Computed values

Crystal, System, Theory, Remark, Result
an O vacancy with added 2 F near the interface of amorphous HfO2 on amorphous In2O3, 6.5 Å into the amorphous In2O3 from interface 1, HSE06, one site in one model; a lower structure may be missing; not checked against measurements, "total detachment energy of 2 F to free atoms, Fermi level at the valence band edge of amorphous In₂O₃ 5.49 eV; total binding energy with respect to 2 isolated F atoms (positive = stable), Fermi level at the middle of the a-In₂O₃ band gap 6.52 eV; passivation energy gain relative to 2 free F atoms (positive = bound), for the Fermi level at E_C in a-In₂O₃ 8.55 eV"
complex of one oxygen vacancy and 2 fluorine atoms near the a-SiO₂/a-InGaZnO₄ interface, "within non-crystalline InGaZnO₄, 2.2 Å from interface no. 1", r²SCAN, one site in one model; not checked against measurements, "−ΔE for the capture of 2 free F atoms, with q = 0 before and after capture 9.72 eV"
complex of one oxygen vacancy and 2 fluorine atoms near the a-Al₂O₃/a-InGaZnO₄ interface, "within non-crystalline Al₂O₃, 0.4 Å from interface no. 2", r²SCAN, one site in one model; includes a wider rearrangement of the stack; an unsure charge correction; a lower structure may be missing; not checked against measurements, "total detachment energy of 2 F to free atoms, Fermi level at the valence band edge of amorphous InGaZnO₄ 6.53 eV; total binding energy with respect to 2 isolated F atoms (positive = stable), Fermi level at the middle of the a-InGaZnO₄ band gap 8.04 eV; passivation energy gain relative to 2 free F atoms (positive = bound), for the Fermi level at E_C in a-InGaZnO₄ 9.55 eV"
complex of one oxygen vacancy and 2 fluorine atoms near the a-Al₂O₃/a-In₃GaZn₂O₈ interface, "within non-crystalline In₃GaZn₂O₈, 2.6 Å from interface no. 1", HISS, one site in one model; the defect moves or rebonds away from this site; a lower structure may be missing; not checked against measurements, "total detachment energy of 2 F to free atoms, Fermi level at the valence band edge of amorphous In₃GaZn₂O₈ 3.97 eV; total binding energy with respect to 2 isolated F atoms (positive = stable), Fermi level at the middle of the a-In₃GaZn₂O₈ band gap 7.15 eV"